Simulation summary

CaPtSi₃ [I4mm] by r²SCAN -> 300 K lattice-scattering resistivity in the basal plane 21.88 μΩ cm, c-axis electron-phonon resistivity at 300 K 28.56 μΩ cm, dimensionless electron–phonon coupling λel-ph 0.517, electronic mean free path at T = 300 K 7.756 nm
Mg₂HfZrAu₄ [P4/mmm] by r²SCAN -> 300 K lattice-scattering resistivity in the basal plane 26.67 μΩ cm, c-axis electron-phonon resistivity at 300 K 26.70 μΩ cm, dimensionless electron–phonon coupling λel-ph 0.682, electronic mean free path at T = 300 K 4.777 nm